First-principles data

r²SCAN ΔSCF on r²SCAN+rVV10 geometries gives a C atom (bonded to 2 H, N and C; one of 6 alike) of gaseous tris(diethylamido)aluminium (Al(NEt2)3) (molecule in isolation) (remark: its lab check passed, but lacked some of these elements) a C 1s XPS binding energy on the vacuum scale with single-line experimental calibration of 290.84 eV, a C 1s chemical shift referenced to the carbon atom bonded to 4 H in the free CH$_{4}$ molecule of 0.00 eV, an initial-state component of the C 1s binding energy shift with respect to C coordinated by 4 H atoms in gaseous CH$_{4}$ of 1.09 eV and a C 1s final-state shift (screening part only) vs. C bonded to 4 H in CH$_{4}$(g) of -1.09 eV.
r²SCAN on r²SCAN+rVV10 geometries predicts that an O atom (in CO; bonded to C) of the adsorbed product of the step Mo(CO)6 → Mo(CO)5* + CO* on Al(111) (clean surface) (areal coverage of 0.91 per square nanometer) (remark: the product may have lower forms) has a ground-state QTAIM charge of O of -1.10 e, a q$_{Bader}$(O) with the core hole (hole charge included) of -0.72 e and a Bader electron gain ΔN of the adsorbate in response to core ionization (overestimates the transferred charge) of 1.14.
rev-vdW-DF2 gives CNC(CH2)NC(ads) → CH2CNC(ads) + CN(ads) on Co(0001) a N-C separation at the saddle point for the dissociating bond of 1.98 Å, an absolute value of the transition-state imaginary frequency, frozen slab of 385 cm-1, a Bader charge on the adsorbate in the transition state (net) of -1.47 e and a ZPE correction to E$_{a}$,fwd of -0.10 eV.
r²SCAN with HSE06 band edges gives silver substituting for tantalum in B-Ta$_{2}$O$_{5}$ (remark: less sure for a partly filled d or f shell; the host's gap is unsure) a trap level E$_{t}$ − E$_{v}$ (2-/3-) of 2.17 eV, a trap depth E$_{c}$ − E$_{t}$ (2-/3-) of 2.57 eV, a trap level E$_{t}$ − E$_{v}$ (3-/4-) of 3.00 eV and a trap depth E$_{c}$ − E$_{t}$ (3-/4-) of 1.74 eV.
HSE06-D3//r²SCAN+rVV10 gives butanal adsorbed on Si(100)-(2×1), with one OH and one H on each dimer, and every OH on the same side of the row (0.85 intact molecules per nm²) (remark: not checked against measurements; at best metastable, as a reacted form is lower in r2SCAN+rVV10) an adsorption energy E$_{ads}$ (negative = exothermic) of -0.66 eV.
rev-vdW-DF2 predicts that the reaction Mo(PhEt)2* + O* → Mo(cyclo[C(CHCH3)CHCHCHCHCH])(PhEt)* + OH* on Mo(111) (PhEt: ethylbenzene) (remark: this method missed its lab check; a lower minimum lies just before the saddle) has a reaction barrier referenced to the separately adsorbed reactants of 0.16 eV.
LDA predicts that TiO$_{2}$ (rutile) ((111) film at -3% biaxial strain, space group Cm, the ideal rutile cell's axes a ≤ b) (remark: the same calculation in PBEsol on the r2SCAN+rVV10 structure missed its lab check) has an ion-clamped dielectric constant in the a direction of 7.60, an electronic dielectric constant ε$_{∞}$ along b of 7.60 and a high-frequency dielectric constant along c of 8.70.
optB88-vdW//r²SCAN+rVV10 gives the reaction [C5H14NSi]* + HfCl4 → Cl* + [C5H14NSi]HfCl3* at a full inhibitor layer of (dimethylamino)trimethylsilane (bound by SiMe3(NMe2) → SiC5H14N* + ½ H2; 0.9 per nm²) on bare NiSi(010) surface, indexed in Pnma with b as the shortest axis (surface cell area 1.13 nm²) (remark: not checked against measurements; the slab has a lower form) an apparent activation energy relative to the separated reactants of 0.72 eV, an activation energy E$_{a}$ referenced to the adsorbed state of 2.21 eV and a reaction energy with the products still adsorbed, referenced to the separated reactants of 0.17 eV.